{"formula": "CrB-type scandium monosilicide", "sg": "Cmcm, #63", "xc": "TASK", "remark": "not checked against measurements", "A_FS (sum of spin-up and spin-down) [Å⁻²]": 20.0, "average Fermi velocity [×10⁵ m/s]": 5.35, "Fermi-level DOS per atom [states/(eV atom)]": 0.437}
{"formula": "Ta in place of one Co atom 0.9 Å below the Co/Si-terminated CoSi(100) surface", "xc": "BEEF-vdW on rescaled rev-vdW-DF2 geometries", "remark": "the same calculation in rev-vdW-DF2 missed its lab check on pure metals; the clean slab may be magnetic", "Ta_Co defect formation energy (μ_Ta from solid Ta, μ_Co from ferromagnetic bulk Co) [eV]": 1.05}
{"formula": "Si-terminated tetragonal WSi2(112) surface with one Si atom at 2.5 Å depth replaced by Mg", "xc": "RPBE on rescaled rev-vdW-DF2 geometries", "remark": "the same calculation in rev-vdW-DF2 missed its lab check on pure metals", "substitutional energy of Mg at the Si site (μ_Mg and μ_Si from the pure solids) [eV]": 1.49, "segregation energy ΔE_seg referenced to a like site 4.4 Å beneath the surface (negative values favour this site) [eV]": -0.02}
{"formula": "Mg–Co pair (neutral atoms, isolated)", "case": "zero of energy at infinitely separated atoms, lowest electronic state obtained", "xc": "scalar-relativistic CCSD(T)", "remark": "not checked against measurements", "two-body interaction energy at 2 Å separation [eV]": 0.861, "two-body interaction energy at 2.2 Å separation [eV]": 0.194}
{"formula": "two-step thermal ALD of Ru on Ru(0001), with a ruthenocene dose followed by a N2H4 dose", "case": "doses: 10 Pa for 2 s then 100 Pa for 10 s, with 5 s purges", "xc": "a mean-field microkinetic model on rev-vdW-DF2 (worse than guessing on published processes)", "remark": "this model missed its lab check; the model has no sink for the precursor's carbon, so any that stays limits growth; no growth of Ru, with solid C favoured; that may be false, as this functional puts deposition too far uphill", "net number of Ru atoms deposited per unit area per cycle at 100 °C [atoms/nm²]": 0.00, "net number of Ru atoms deposited per unit area per cycle at 200 °C [atoms/nm²]": 0.00, "net number of Ru atoms deposited per unit area per cycle at 300 °C [atoms/nm²]": 0.00}
{"formula": "the reaction Sc(cyclo[C(CH2)CHCHCHCH])* → Sc* + cyclo[C(CH2)CHCHCHCH]* on Al/Sc-terminated Al3Sc(111)", "xc": "harmonic transition-state theory on rev-vdW-DF2", "remark": "this method missed its lab check on barriers; a much lower path may exist; DFT didn't follow the whole path", "log10 of the forward rate coefficient in s⁻¹ at 200 °C": -7.4, "log10 of the forward rate coefficient in s⁻¹ at 300 °C": -3.8, "log10 of the forward rate coefficient in s⁻¹ at 400 °C": -1.3, "log10 of the reverse reaction rate per site in s⁻¹ at unit coverages and 300 °C": 6.2}
{"formula": "In-Zn-O in the amorphous phase (In:Zn at. ratio 2:1)", "case": "In atom (bonded to 6 O; to 5 O without the defect; 3.88 Å from the defect) at an O vacancy (charge +2; the missing O was bonded to 3 In and 1 Zn; nearest metals In at 2.1 Å, In at 2.2 Å, Zn at 2.3 Å, In at 2.7 Å and Zn at 3.2 Å)", "xc": "r2SCAN meta-GGA", "remark": "not checked against measurements; a learned potential made the glass; includes a lasting rearrangement of the glass; without the cell's charged background, about 0.2 eV higher per unit of positive charge; with the core hole its sign may differ", "initial-state In 1s binding energy relative to the average for indium in the defect-free film [eV]": 0.28, "initial-state chemical shift of the In 1s XPS binding energy from the same atom's defect-free value [eV]": 0.07}
{"formula": "bare tungsten(110)", "case": "bis(diethylamino)silane adsorbed on a full inhibitor layer of (dimethylamino)trimethylsilane (bound by SiMe3(NMe2) → SiC5H14N* + ½ H2; 2.0 per nm²), lateral cell area 1.48 nm², under 10 Pa of gas", "xc": "transition-state theory on r2SCAN+rVV10", "remark": "not checked against measurements; it binds more strongly between the inhibitors; rates may be too high at low temperature; with estimated vibrations", "lg θ_eq for molecular adsorption at 250 °C, with no reactions considered": -9.6}
{"formula": "reactant complex (RC) for gas-phase formation of MoO(OOSi(OSiH3)3)(OH)Br2 from MoO2Br2 and Si(OOH)(OSiH3)3", "case": "singlet; second reactant: a molecular model of a hydroperoxide; surface modeled: silica", "xc": "r2SCAN-D4//ωB97X-D3(BJ)", "remark": "not checked against measurements", "298 K enthalpy referenced to the isolated reactants [kJ mol⁻¹]": -42.6}
{"formula": "non-crystalline TiO2", "case": "one H2O molecule, at the bottleneck of one simulation cell, within a ring of 5 Ti and 5 O, centered 1.6 Å from the nearest atom of the unperturbed glass, shortest contact H···O 1.48 Å", "xc": "r2SCAN on r2SCAN+rVV10 geometries", "remark": "not checked against measurements; a learned potential made the glass; bonds of the glass change; for the intact gas, which may also react with the glass; a lower path may be missing", "permeation activation energy E_P (maximum along the most favorable pathway through the glass, measured from the free gas) [eV]": 1.81, "diffusion activation energy E_D (maximum along the most favourable pathway through the glass, measured from the most stable site) [eV]": 2.24}
{"formula": "amorphous In-Ga-Zn oxide (In:Ga:Zn = 2:1:2)", "case": "In atom (bonded to 6 O; 2.91 Å from the defect) at interstitial H (charge -1; as a hydroxyl; nearest metals Ga at 2.3 Å, In at 2.4 Å, Zn at 2.7 Å, In at 2.7 Å and Zn at 2.8 Å)", "xc": "LAK on r2SCAN geometries", "remark": "such values missed their lab check, which had only other elements; a learned potential made the glass; it may ionize in a larger cell; metals trap two of the electrons, and in HSE06 such forms are almost never as stable as charge +1", "¹¹⁵In quadrupolar coupling constant C_Q [MHz]": 116}
{"formula": "perovskite SrTiO3 with 1 La for Sr and 1 Al for Ti in 4 formula units", "case": "lowest arrangement found, (111) film at 0% biaxial strain, space group P1, pseudocubic axes a ≤ b ≤ c", "xc": "DFT (PBEsol)", "remark": "not checked against measurements; functionals disagree on how polar it is; for one orientation of the dopants; the cell is polar, so this may be a frozen ferroelectric's response; omits the quantum motion that keeps real SrTiO3 non-polar; includes local shifts around the defects", "ionic polarization calculated from formal charges [μC/cm2]": 3.9}
{"formula": "amorphous InGaZnO4 (a-InGaZnO4)", "case": "O atom (bonded to 1 In, 1 Ga and 2 Zn; 3.01 Å from the defect) at an O vacancy holding one H (charge -1; as H on metal; the missing O was bonded to 3 In; nearest metals In at 1.9 Å, In at 2.0 Å, In at 2.2 Å, Zn at 3.0 Å and In at 3.1 Å)", "xc": "r2SCAN meta-GGA", "remark": "not checked against measurements; a learned potential made the glass; it may ionize in a larger cell; metals trap two of the electrons, and in HSE06 such forms are almost never as stable as charge +1; without the cell's charged background, about 0.2 eV higher per unit of positive charge; with the core hole its sign may differ", "initial-state O 1s binding energy relative to the average for oxygen in the defect-free film [eV]": 0.61, "initial-state chemical shift of the O 1s XPS binding energy from the same atom's defect-free value [eV]": 0.23}
{"formula": "silicon-I", "case": "fluorine substitutional, 1 × 10²⁰ cm⁻³ neutral defects, each with 1 unpaired electron and F off the site, effectively an interstitial with an adjacent vacancy", "xc": "PBEsol (partly with r2SCAN force constants) + T-matrix and Boltzmann transport", "remark": "the same calculation in r2SCAN missed its lab check; leaves out scattering by the defect's spin or reorientation; rough, as its spin state depends on the k-points; rough, as an atom is too loosely held to be harmonic", "average inverse phonon lifetime due to defects at 1 THz [ns⁻¹]": 2.2, "average inverse phonon lifetime due to defects at 1.5 THz [ns⁻¹]": 78, "average inverse phonon lifetime due to defects at 2 THz [ns⁻¹]": 270, "average inverse phonon lifetime due to defects at 3 THz [ns⁻¹]": 160, "average inverse phonon lifetime due to defects at 4 THz [ns⁻¹]": 140, "average inverse phonon lifetime due to defects at 6 THz [ns⁻¹]": 160}
{"formula": "gaseous HNCO", "case": "name: isocyanic acid", "xc": "binary-encounter-Bethe (BEB) theory on Hartree-Fock orbitals with an ωB97M-V threshold", "remark": "not checked against measurements", "electron energy at the ionization cross section maximum [eV]": 94}
{"formula": "D022 Al3Hf(112) under a thin melt-quenched TiN layer", "case": "film areal density 45×10¹⁴ cm⁻², averaged over 2 structural models, A = 116 Å²", "xc": "r2SCAN meta-GGA", "remark": "a learned potential made the layer", "mean length of the Al–N bonds joining the added atoms to the substrate [Å]": 1.98, "mean length of the Al–Ti bonds joining the added atoms to the substrate [Å]": 2.89, "mean length of the Hf–N bonds joining the added atoms to the substrate [Å]": 2.21, "mean length of the Hf–Ti bonds joining the added atoms to the substrate [Å]": 3.15}